DFT results

crystal & space group & system & method & remark & result \\
\hline
Ca₂MgO₃ & P3̄m1 & (112̄0) facet, 9.7 Å film & LDA & - & electron affinity 1.15 eV \\
FeNi₅B₆ & Amm2 & neutral missing B atom (site 2 of 4), 36-atom cell & r2SCAN+rVV10 & - & density of states within about 0.4 eV of the Fermi level 0.331 states/eV per atom; spin polarisation near the Fermi level -7.93 %; net spin moment of the cell 5.092 μB; largest spin moment on one atom 1.678 μB \\
Sb₂Se₂Te & R3̄m & Li at the Sb position, 1 in 26 & r2SCAN+rVV10 & doubtful & substitution energy -1.14 eV \\
Ca₂NiAuN & P4/mmm & neutral missing Ca atom, 30-atom cell, from the pure elements & r²SCAN & - & formation energy 2.92 eV \\
cubic samarium dihydride & - & (3 1 1) facet, 8.2 Å film & PBEsol & - & density of states within about 0.2 eV of the Fermi level 2.763 states/eV per atom; spin polarisation near the Fermi level 97.15 %; largest spin moment on one atom 5.409 μB \\
NbCo & P6₃/mmc & - & r²SCAN & - & density of states within about 0.4 eV of the Fermi level 1.133 states/eV per atom \\
HfTiNbSn & P4mm & (1 1 0) facet, 7.4 Å film & HSE06 & - & density of states within about 0.2 eV of the Fermi level 0.687 states/eV per atom \\
SrYO & C2/m & (0 0 1) facet, 7.8 Å film & PBEsol & - & density of states within about 0.2 eV of the Fermi level 0.784 states/eV per atom \\
SrAu₂ZnSn & I4̄m2 & - & LDA & doubtful: it includes the strain energy of another functional's geometry & formation energy -0.54 eV per atom \\
zircon-type hafnium silicate & - & (1 1 0) facet, 9.3 Å film & vdW-DF-C09 & - & electron affinity 3.41 eV \\
La2NiAu2 & C2/m & (010) surface, 8.0 Å film & r2SCAN+rVV10 & - & work function 3.29 eV \\
ordered KNaS₀.₅Se₀.₅ & P4mm & As at the S position, 1 in 4 & SOGGA & doubtful: differences from other cells or methods may come from unequal k-meshes, smearings or other settings & largest spin moment on one atom 0.312 μB \\
PtBr₂I₂ & P1̄ & neutral missing Br atom (site 2 of 2), 30-atom cell & rVV10 & - & net spin moment of the cell 1 μB; largest spin moment on one atom 0.302 μB \\
Ta2WMo2 & Fmm2 & neutral Ta-on-W antisite, 35-atom cell & BEEF-vdW & - & density of states within about 0.4 eV of the Fermi level 0.653 states/eV per atom \\
GeBi2Sb2Te7 & P-3m1 & neutral Te interstitial, 36-atom cell & r2SCAN+rVV10 & - & largest shift of a host atom 1.082 Å \\
MgAg₂Cu & - & slab model of the (110) surface, about 11 Å thick, with Li for the outermost Ag & HSE06 & - & work function 3.68 eV \\
Ag₃Zn₃In & P6₃/m & - & PBEsol & - & bulk modulus 100 GPa \\
MgLaPd₂Ga & I4̄m2 & neutral Ga antisite on the La site, 25-atom cell & r²SCAN & - & mean outward shift of the defect site's first shell of neighbours -0.283 Å; largest shift of a host atom 0.489 Å \\
6H-silicon carbide & - & Be at the Si position (site 3 of 3), 1 in 24 & PBEsol & - & substitution energy 3.71 eV \\
Mg₃Au₂In & P4/mmm & - & r²SCAN & - & formation energy -0.46 eV per atom \\
InAlAsSb & Pmmn & - & rVV10 & - & density of states within about 0.4 eV of the Fermi level 0.399 states/eV per atom \\
Mn2FeGa & Fm-3m & neutral Mn vacancy, 32-atom cell, from the pure elements & mBEEF & doubtful: it includes the strain energy of another functional's geometry & formation energy 1.09 eV \\
W₂MoSe₂Te₄ & P6̄m2 & neutral Se antisite on the Te site (site 1 of 2), 36-atom cell, from the pure elements & HSE06 & doubtful: it includes the strain energy of another functional's geometry & formation energy -0.76 eV \\
CrTi3C2N2 & P4mm & neutral C vacancy (next to 1 Cr and 5 Ti), 32-atom cell & PBEsol+DMFT & - & largest lasting moment of a d shell in the paramagnet 2.869 μB; largest instantaneous moment of a d shell 3.175 μB \\
scheelite strontium tungstate & - & Lu at the Sr position, 25% Lu & r²SCAN & - & lattice constant a 5.341 Å; lattice constant c 11.58 Å; mean distance from the doped site to its 8 nearest neighbours 2.372 Å; change in volume per atom -6.146 % \\
tetragonal platinum(II) sulfide & - & Sn at the S position, 1 in 16 & TPSS & doubtful: the moment doesn't fit the electron count, so bands are partly filled on this k-mesh & calculated gap between filled and empty levels 0.000 eV \\
Ta2Ti6Si5Ge3 & Pm & Mo substituting for Ta (next to 3 Ge, 5 Si, 2 Ta and 2 Ti), 1 in 4 & r2SCAN+SOC & doubtful: it includes the strain energy of another functional's geometry & substitution energy 0.42 eV \\
ilmenite-type zinc metasilicate & - & W at the Si position, 1 in 8 & HSE06 & doubtful: it includes the strain energy of another functional's geometry & substitution energy 4.79 eV \\
Cu₃Sn & - & slab model of the (111) surface, about 9 Å thick, with Al for the outermost Sn & r²SCAN & doubtful & density of states within about 0.2 eV of the Fermi level 0.439 states/eV per atom \\
Hf₄CN₃ & P4/mmm & (1 1 0) facet, 6.8 Å film & HSE12s & doubtful: it includes the strain energy of another functional's geometry & surface energy 1.65 J/m² \\
Li₄SrBi₂ & R3̄m & - & PET-MAD-S 1.6 (machine-learned potential) & - & elastic constant C44 15.19 GPa; Poisson's ratio (Hill average) 0.194; longitudinal speed of sound in a polycrystal 3.291 km/s; transverse speed of sound in a polycrystal 2.027 km/s; elastic Debye temperature 229.0 K \\
TiPd₂In & P6₃/mmc & (101̄0) facet, 3.8 Å film & LDA & - & calculated band gap 0.00 eV \\